Computed values

Within r2SCAN+rVV10//rev-vdW-DF2, the surface step CH$_2$C(CH)CH$_2$* + O* → CH$_2$C(C)CH$_2$* + OH* on the (10-15) face of ruthenium (remark: the same calculation in rev-vdW-DF2 missed its lab check) is found to have a barrier height from the separately adsorbed reactants of 1.67 eV.
Within RPBE//rev-vdW-DF2, the reaction Al(CH3)* + H* → Al* + CH4* on Al-terminated γ-TiAl(110) is found to have a barrier height from the separately adsorbed reactants of 2.21 eV.
the reaction N(CH3)2* + NH3* → HN(CH3)2* + NH2* on Mo(110) was studied in optB88-vdW//rev-vdW-DF2 (remark: the same calculation in rev-vdW-DF2 missed its lab check), where its barrier height from the separately adsorbed reactants equals 0.78 eV.
the surface step CH$_2$CHCCH$_2$* + O* → CH$_2$CHCCH* + OH* on the (211) face of rhodium was studied in rev-vdW-DF2 (remark: this method missed its lab check), where its barrier height from the separately adsorbed reactants equals 0.93 eV.
the reaction CH2CHCHCHCHCHCC* + O* → CHCHCHCHCHCHCC* + OH* on Cu(111) was studied in rev-vdW-DF2 (remark: this method missed its lab check), where its barrier height from the separately adsorbed reactants equals 0.93 eV.
the reaction of adsorbed Si$_3$H$_8$ with adsorbed F to form adsorbed SiH$_3$SiH$_2$SiH$_2$ and adsorbed HF on the Si-terminated (112) surface of MoSi$_2$ in the tetragonal structure was studied in rev-vdW-DF2 (remark: this method missed its lab check), where its barrier height from the separately adsorbed reactants equals 1.96 eV.
Within r2SCAN+rVV10//rev-vdW-DF2, the reaction CH2CHC* + O* → CHCHC* + OH* on Ir(111) (remark: the same calculation in rev-vdW-DF2 missed its lab check) is found to have a barrier height from the separately adsorbed reactants of 1.47 eV.
Within r2SCAN+rVV10//rev-vdW-DF2, the step TaBr$_5$* + H* → TaBr$_4$* + HBr* on TaSi$_2$(10-12) with Si termination (remark: the same calculation in rev-vdW-DF2 missed its lab check; the barrier may be far too high, as the path may not begin at the reactant's lowest pose) is found to have a barrier height from the separately adsorbed reactants of 1.37 eV.
the Al(CH₃)₃* + TiI₄* → Al(CH₃)₃I* + TiI₃* step on the (110) surface of Al₃Ti with Al termination was studied in optB88-vdW//rev-vdW-DF2 (remark: the same calculation in rev-vdW-DF2 missed its lab check; close to its periodic image, so may depend on the cell's size; the path may rise further; a much lower path may exist; only an estimate, as no saddle converged), where its barrier height from the separately adsorbed reactants equals 1.69 eV.
Within RPBE//rev-vdW-DF2, the TiCl$_4$ + SiI$_3$ → TiCl$_3$ + SiClI$_3$ reaction with all species adsorbed on Si-terminated TiSi$_2$(111) in the C54 structure (remark: further bonds break past the saddle) is found to have a barrier height from the separately adsorbed reactants of 0.90 eV.
Within optB88-vdW//rev-vdW-DF2, the Langmuir–Hinshelwood reaction between MoBr$_2$* and H* giving MoBr* and HBr* on Mo/N-terminated beta-Mo$_2$N(001) (remark: the same calculation in rev-vdW-DF2 missed its lab check; the program warned about an electronic state; only an estimate, as no saddle converged) is found to have a barrier height from the separately adsorbed reactants of 2.51 eV.
Within r2SCAN+rVV10//rev-vdW-DF2, the reaction Ta(N(CH3)2)* + H* → Ta* + HN(CH3)2* on Al-terminated Al3Ta(110) (remark: the same calculation in rev-vdW-DF2 missed its lab check; the saddle is only one stage's, and another may be higher; DFT didn't follow the whole path) is found to have a barrier height from the separately adsorbed reactants of 1.23 eV.
Within RPBE//rev-vdW-DF2, the surface step TiF$_2$* + H* → TiF* + HF* on the Si/Ti-terminated (0001) face of Ti$_5$Si$_3$ (remark: its magnetic state may differ from rev-vdW-DF2's; the program warned about an electronic state) is found to have a barrier height from the separately adsorbed reactants of 2.96 eV.
Within rev-vdW-DF2, the surface step CH$_3$C(CH)NC* + O* → CH$_3$C(C)NC* + OH* on the (111) face of nickel (remark: this method missed its lab check) is found to have a barrier height from the separately adsorbed reactants of 1.20 eV.